First-principles data

- ordered Mg0.5Cd0.5Se0.5Te0.5 in R3m, under 3 GPa: DFT (r2SCAN) cell volume per atom 28.9 Å³ per atom